* orthorhombic TiRu₃P₂ (Pmc2₁, no. 26), neutral Ru antisite on the P site (next to 8 Ru and 1 Ti), 24-atom cell, from the pure elements: PBEsol E_f 3.67 eV
* tetragonal NbRu₂Pt (P4/mmm, no. 123), neutral Pt antisite on the Nb site, 32-atom cell, from the pure elements: PET-MAD-S 1.6 (machine-learned potential) E_f 2.53 eV
* tetragonal SrMgAl₃ (I4̄m2, no. 119), neutral missing Mg atom, 45-atom cell, from the pure elements: PBEsol E_f 0.88 eV
* LaZr2Ir2 (I4/mmm), neutral Ir interstitial, 25-atom cell, from the pure elements: PET-MAD-S 1.6 (machine-learned potential) E_f -0.76 eV
* triclinic Ba₄PtAg₂ (P1̄, no. 2), neutral missing Ba atom (next to 3 Ag and 2 Pt), 35-atom cell, from the pure elements: HSE06 (remark: doubtful: it includes the strain energy of another functional's geometry) E_f 2.10 eV
* tetragonal WPt₆In (P4/mmm, no. 123), neutral Pt antisite on the W site, 32-atom cell, from the pure elements: HSE06 (remark: doubtful: it includes the strain energy of another functional's geometry) E_f -0.06 eV
* orthorhombic Fe₅Co₆Si (Immm, no. 71), neutral missing Fe atom (site 2 of 3), 24-atom cell, from the pure elements: r²SCAN E_f 2.46 eV
* hexagonal Ag₆InSn (P6̄m2, no. 187), neutral Sn interstitial, 24-atom cell, from the pure elements: optB86b-vdW (remark: doubtful: it includes the strain energy of another functional's geometry) E_f 2.67 eV
* Mg2Ag3In (Cmmm), neutral H interstitial, 36-atom cell, from the pure elements: PET-OMAD-S (machine-learned potential) E_f 0.44 eV
* cubic perovskite thallium manganese chloride, neutral missing Tl atom, 30-atom cell, from the pure elements: PBEsol E_f 1.80 eV
* monoclinic Au₃Ag₂In₃ (C2/m, no. 12), neutral Ag interstitial, 24-atom cell, from the pure elements: OFR2 (remark: doubtful: it includes the strain energy of another functional's geometry) E_f 0.48 eV
* lenaite (silver iron sulfide), neutral missing S atom, 40-atom cell, from the pure elements: r²SCAN E_f 2.87 eV
* monoclinic CsCr₅S₈ (C2/m, no. 12), neutral He interstitial, 28-atom cell, from the pure elements: r2SCAN+rVV10 (remark: not the ground state; doubtful: it includes the strain energy of another functional's geometry) E_f 0.59 eV
* Ca2Pt4NiGe3 (P-4m2), neutral Ge-on-Pt antisite (site 3 of 3), 30-atom cell, from the pure elements: LDA (remark: doubtful: it includes the strain energy of another functional's geometry) E_f 0.74 eV
* Ti4V2C3N3 (P4mm), neutral V vacancy (next to 5 C and 1 N), 48-atom cell, from the pure elements: PBEsol E_f 5.34 eV
* tetragonal Nb₅Au₂ (I4/mmm, no. 139), neutral Nb antisite on the Au site, 35-atom cell, Au-rich: PET-OMAD-S (machine-learned potential) E_f 0.88 eV